DFT results

Compound	Symmetry	Case	Theory	Mean electron effective mass [electron masses]
C<sub>2</sub>H<sub>6</sub>Zn	P2<sub>1</sub>/c	external pressure of 1 GPa	LDA	0.59